Simulation summary

## hydrogen interstitial (H_i) in the vicinity of the Si(001)–SiO₂ interface (structural model 3), z = 5.6 Å into a-SiO₂ (z = 0 at interface 1), nearest bonded atoms 1 O at q = +1 and 1 Si at q = -1
HISS results
remark: one site in one model; one charge is only metastable; a lower state of another sort isn't counted; the same calculation in HSE06 missed its lab check
transition level above valence band of Si (+1/0): 1.76 eV

## O_i near the interfaces of HfO₂ with a SiO₂ interlayer on Si(001), 0.6 Å into Si, measured from interface 1, the upper (001) Si face in contact with SiO₂, 2 Si bonds (q = 0), 2 Si bonds (q = -2)
HISS results
remark: one site in one model; one charge is only metastable; not converged with the cell's size; the same calculation in HSE06 missed its lab check
transition level above valence band of Si (0/-1): 4.92 eV
transition level above valence band of Si (0/-2): 3.02 eV

## vacant Si site near the boundary between HfO₂ and a Si(001) substrate, 4-fold Si-coordinated site in Si, 4.6 Å away from interface 1, where the upper Si(001) face meets HfO₂
HSE06 hybrid DFT results
remark: one site in one model; the defect moves or rebonds away from this site; not converged with the cell's size; this method missed its lab check
transition level above valence band of Si (0/-1): 0.98 eV
transition level below conduction band of Si (0/-1): 0.15 eV
transition level above valence band of amorphous HfO2 (0/-1): 3.20 eV
transition level below conduction band of amorphous HfO2 (0/-1): 2.35 eV

## Si₄O₅N₂/Si(001), Si dangling bond (backed by three Si, a centre of the Pb family) near the interface, distance from interface 1 into the Si: 0.9 Å
r2SCAN meta-GGA results
remark: one site in one model; one charge is only metastable; the same calculation in HSE06 failed its lab check
transition level above valence band of Si (0/-1): 0.83 eV

## N-vacancy defect near the interface between Si₃N₄ and Si(001), distance to interface 1 = 3.2 Å, in a-Si₃N₄, Si coordination number 3
r2SCAN meta-GGA results
remark: one site in one model; the defect moves or rebonds away from this site; the same calculation in HSE06 missed its lab check
transition level above valence band of Si (+1/-1): 0.31 eV

## O-vacancy defect near the interface between Al₂O₃ and Si(001), within the amorphous Al₂O₃ layer, 1.4 Å from its boundary with the upper (001) face of Si (interface 1), 2 Al and 1 Si in the site's first coordination shell
HSE06 hybrid DFT results
remark: one site in one model; a nearby site is lower; a lower state of another sort isn't counted; this method missed its lab check
transition level above valence band of Si (+1/0): 0.66 eV
transition level below conduction band of Si (+1/0): 0.47 eV
transition level above valence band of amorphous Al2O3 (+1/0): 2.96 eV
transition level below conduction band of amorphous Al2O3 (+1/0): 2.48 eV

## O vacancy near the interface of Hf₀.₅Zr₀.₅O₂ on SiO₂ on Si(001), interface 1: SiO₂ on upper Si(001) face, distance into amorphous SiO₂: 2.2 Å, nearest neighbors of site: 2 Si
r2SCAN meta-GGA results
remark: one site in one model; one charge is only metastable; not converged with the cell's size; the same calculation in HSE06 missed its lab check
transition level above valence band of Si (+2/+1): -1.25 eV
transition level above valence band of Si (+1/0): -1.05 eV